DFT results

Ga-substituted rutile TiO2 (8-f.u. supercell, 2 Ga_Ti, 1 oxygen vacancy), coherent (110) epitaxy on MoO2, most stable of the configurations tested, P1, ideal rutile setting with a ≤ b, single-domain state at 0 K, strain held fixed / DFT (LDA) (remark: the same calculation in r2SCAN+rVV10 missed its lab check; for one orientation of the dopants; the cell is polar, so this may be a frozen ferroelectric's response; undoped rutile TiO2 comes out much too soft) / min. principal dielectric constant (static): 32.3 / median eigenvalue of the static permittivity tensor εs: 35.4 / largest principal static dielectric constant: 78.1
Al-substituted rutile TiO2 (8-f.u. supercell, 2 Al_Ti, 1 oxygen vacancy), single-domain (100) film held at -1% biaxial strain, 0 K, fixed cell, most favorable configuration found, space group P1, ideal rutile coordinate system / DFT (PBEsol) (remark: the same calculation in r2SCAN+rVV10 missed its lab check; undoped rutile TiO2 comes out much too soft) / min. principal dielectric constant (static): 28.1 / median eigenvalue of the static permittivity tensor εs: 29.8 / largest principal static dielectric constant: 68.5